r2SCAN run on Cs4CuCl5 [Pm, No. 6] finished: mass per unit volume = 3.65 g/cm3, E_coh per atom = 3.19 eV/atom
r²SCAN+rVV10 run on RbSbO3 [Pn-3, No. 201], spin-unpolarized finished: mass per unit volume = 5.55 g/cm3, E_coh per atom = 4.24 eV/atom
r²SCAN+rVV10 run on Bi4Mg3Te9 [C2/m, No. 12] finished: mass per unit volume = 6.72 g/cm3, signed distance to the hull of all other phases (positive above) = 44 meV atom⁻¹, E_coh per atom = 2.89 eV/atom
r2SCAN run on BaVO3Br [Pnma] finished: mass per unit volume = 4.87 g/cm3, E_coh per atom = 5.50 eV/atom
r2SCAN run on Ru2B [P-3m1, No. 164] finished: mass per unit volume = 10.29 g/cm3, signed distance to the hull of all other phases (positive above) = 335 meV atom⁻¹, E_coh per atom = 6.16 eV/atom, electronic density of states at the Fermi level N(EF) = 1.12 per eV per atom
r²SCAN+rVV10 run on GaAl3Sb2As2 [P-4m2, No. 115] finished: mass per unit volume = 4.40 g/cm3, signed distance to the hull of all other phases (positive above) = 30 meV atom⁻¹, E_coh per atom = 3.63 eV/atom
r²SCAN+rVV10 run on CaTe [P6_3/mmc, No. 194] finished: mass per unit volume = 4.31 g/cm3, E_coh per atom = 4.24 eV/atom; vs observed: CaTe (B1, Fm-3m): density 4.33 g/cm³; CaTe (Fm-3m): cohesive energy 662 kJ/mol (heats of formation)
r2SCAN run on MgMn8Al5S [I4/mmm, No. 139] finished: mass per unit volume = 4.80 g/cm3, signed distance to the hull of all other phases (positive above) = 149 meV atom⁻¹, E_coh per atom = 3.53 eV/atom, electronic density of states at the Fermi level N(EF) = 0.52 per eV per atom
r2SCAN run on Li2TiB4 [R-3m, No. 166] finished: mass per unit volume = 2.40 g/cm3, signed distance to the hull of all other phases (positive above) = 2 meV atom⁻¹, E_coh per atom = 5.27 eV/atom, electronic density of states at the Fermi level N(EF) = 0.07 per eV per atom
r2SCAN run on RbHf2Zr2N5 [R-3m] finished: mass per unit volume = 8.55 g/cm3, signed distance to the hull of all other phases (positive above) = 16 meV atom⁻¹, E_coh per atom = 6.58 eV/atom, electronic density of states at the Fermi level N(EF) = 0.15 per eV per atom
r2SCAN run on SrLa3Cr2Ru2O12 [P1, No. 1] finished: mass per unit volume = 6.90 g/cm3, E_coh per atom = 6.05 eV/atom, electronic density of states at the Fermi level N(EF) = 0.323 per eV per atom
r2SCAN run on PdAuRe2N4 [Pmma, No. 51] finished: mass per unit volume = 13.32 g/cm3, signed distance to the hull of all other phases (positive above) = -6 meV atom⁻¹, E_coh per atom = 5.33 eV/atom, electronic density of states at the Fermi level N(EF) = 0.18 per eV per atom